Calculated properties

Calculations on AlPO4 (P6222) with r²SCAN yield a K of 124 GPa. Experimentally, AlPO4 (berlinite, P3121) has a bulk modulus of 29.3 GPa (single crystal, 298 K, adiabatic).

With r²SCAN+rVV10, we obtain for Bi2Te3-type diindium tritelluride a K of 32 GPa.

Calculations on H5As3O10 (P-1) with r²SCAN+rVV10 yield a K of 28 GPa.

With r²SCAN+rVV10, we obtain for ZnCa2BaSe4 (#63) a K of 48 GPa.

Calculations on Rh2TeO6 (#136) with r²SCAN yield a K of 230 GPa.

Calculations on SrZr4P6O24 (#148) with r²SCAN yield a K of 60 GPa.

Calculations on IrS2O8 (#12) with r²SCAN+rVV10 (remark: In frozen waves, with the same functional and other k-points, the mode nearest to the one at 432i cm⁻¹ lies at 364i, so that frequency is doubtful) yield a K of 17 GPa.

With r²SCAN, we obtain for strontium hafnate (#63) a K of 167 GPa.

With r²SCAN, we obtain for Co4Pt5 (I4/mmm) a K of 222 GPa.

With r²SCAN, we obtain for A15 Nb3Si (#223) (remark: In frozen waves, with the same functional and other k-points, the mode nearest to the one at 43i cm⁻¹ lies at 28, so that frequency is doubtful) a K of 188 GPa.

Calculations on Cu2SnO3 (Imm2) with r²SCAN yield a K of 53 GPa.

With r²SCAN+U, we obtain for Ba3MnO5 (I4/mcm) a K of 79 GPa.

Calculations on eta-Cu2In (P63/mmc) with r²SCAN yield a K of 115 GPa.

With r²SCAN, we obtain for Ta4CN3 (#221) a K of 349 GPa.

Calculations on RuZr5Sb3 (#193) with r²SCAN (remark: In frozen waves, with the same functional and other k-points, the mode nearest to the one at 50i cm⁻¹ lies at 38i, so that frequency is doubtful) yield a K of 117 GPa.

With r²SCAN, we obtain for LaGe3 (#166) a K of 70 GPa.

Calculations on WTaO5 (#15) with r²SCAN+U yield a K of 218 GPa.

With r²SCAN, we obtain for ZnCa2BaS4 (#63) a K of 55 GPa.

With r²SCAN, we obtain for GaZnPr (#194) a K of 69 GPa.

Calculations on SBT (#139) with r²SCAN yield a K of 128 GPa.

With r²SCAN, we obtain for Sn2AuSr (#63) a K of 54 GPa.

With r²SCAN, we obtain for NaScB4H16 (#63) a K of 8.5 GPa.

With r²SCAN, we obtain for SnTiO4 (#65) a K of 217 GPa.

Calculations on hexagonal BaVS3 (P63/mmc) with r²SCAN yield a K of 50 GPa.